DFT results

formula, space group, method, result
β-NbH, -, DFT-r2SCAN, resistivity–mean free path product along the worst axis 12.7 ×10⁻¹⁶ Ω m²
CaBiO2Br, P21/m, DFT-r2SCAN, mean atomic volume 21.1 Å3/atom